formula & symmetry & system & theory & remark & result \\
\hline
triclinic GdCuGe$_{24}$Si$_{32}$P$_{5}$H & #1 & - & r2SCAN meta-GGA & - & V/N 20.8 Å³/atom \\
triclinic La$_{16}$PtIr$_{15}$O$_{48}$ & #2 & - & r2SCAN meta-GGA & - & compression modulus 200 GPa \\
trigonal VBO$_{4}$ & #152 & - & r²SCAN+U & - & theoretical minimum direct band gap 3.47 eV \\
(001) tetragonal Ti$_{3}$Te$_{2}$ surface & #139 & - & r²SCAN+rVV10 & - & workfunction 4.14 eV \\
trigonal Zr$_{7}$C$_{3}$O$_{6}$ & #162 & - & r2SCAN meta-GGA & - & magnetic moment per atom 0.00 Bohr magnetons per atom \\
hexagonal NiAg$_{6}$Au$_{17}$ & #189 & - & r2SCAN meta-GGA & the magnetic order is undecided & maximum local magnetic moment 0.26 μB; μ$_{0M}$ 0.01 T; magnitude of the spin polarization at the Fermi level 4 %; energy of the lowest non-ferromagnetic order relative to the ferromagnetic state 0.0 meV per magnetic atom \\
orthorhombic SrSc$_{2}$W$_{4}$Sb & #63 & - & r2SCAN meta-GGA & - & theoretical bandgap 0.00 eV \\
hexagonal Zr$_{2}$TaWC$_{4}$ & #194 & - & r2SCAN meta-GGA & - & V/N 11.7 Å³/atom \\
monoclinic HfGe$_{4}$O$_{10}$ & #12 & - & G0W0 with spin-orbit coupling & - & theoretical bandgap 6.35 eV \\
ScAlSe3 & Pnma, No. 62 & - & evGW0 & - & theoretical bandgap 3.66 eV \\
BaCa2Te3 & P-3m1 & - & HSE06 hybrid DFT & - & theoretical bandgap 2.00 eV \\
(0001) hexagonal Ho$_{3}$Er$_{3}$Ta$_{4}$B$_{20}$ surface & #191 & - & r²SCAN+rVV10 & - & γ$_{surf}$ 3.23 J m⁻² \\
cubic BaHgZn$_{3}$Te$_{5}$ & #198 & - & HSE06 hybrid DFT & - & theoretical minimum direct band gap 1.45 eV \\
hexagonal ZrTa$_{2}$C$_{3}$ & #194 & - & r2SCAN meta-GGA & - & formation energy from the elements -0.75 eV/atom \\
(001) monoclinic V$_{3}$B$_{7}$ surface & #12 & - & r2SCAN meta-GGA & - & workfunction 6.51 eV \\
orthorhombic Zr$_{36}$IrAl$_{17}$C$_{18}$ & #38 & - & r2SCAN meta-GGA & - & V/N 17.3 Å³/atom \\
HgZn11Ga4S16Cl4 & P-4 & (001) surface & r²SCAN+rVV10 & - & IE (semilocal DFT) 8.22 eV; χ (semilocal DFT) 6.19 eV \\
(010) orthorhombic AgPSe surface & #62 & - & r2SCAN meta-GGA & - & workfunction 5.18 eV \\
tetragonal ordered Cs$_{0.5}$Rb$_{0.5}$S$_{2}$ & #122 & - & derived from HSE06, and from the study of self-trapping (r²SCAN+rVV10, with the carrier's self-interaction removed), with any spin-orbit correction & - & theoretical E$_{g}$ (incl. any SOC shift) − STH level depth 1.41 eV \\
CsInO2 & Pna21 & (010) surface & r2SCAN meta-GGA & - & γ$_{surf}$ 0.81 J m⁻² \\
orthorhombic thorium oxycarbonate (ThO(CO$_{3}$)) & #51 & - & r²SCAN+rVV10 & - & crystallographic density D$_{x}$ 5.02 g/cm^3; cohesion energy 6.97 eV/atom \\
(211) tetragonal NaCu$_{4}$Cd$_{2}$Ga$_{5}$ surface & #127 & - & r2SCAN meta-GGA & - & γ$_{surf}$ 0.73 J m⁻² \\
tetragonal Ba$_{3}$Hf$_{2}$O$_{7}$ & #139 & - & r²SCAN+rVV10 & - & crystallographic density D$_{x}$ 7.78 g/cm^3; formation energy with respect to competing phases -1 meV atom⁻¹; cohesion energy 6.92 eV/atom \\
tetragonal Fe$_{7}$Rh$_{2}$Al & #123 & - & DFT (PBEsol) & - & crystallographic density D$_{x}$ 8.77 g/cm^3; formation energy with respect to competing phases 44 meV atom⁻¹; N(E$_{F}$) 0.86 per eV per atom \\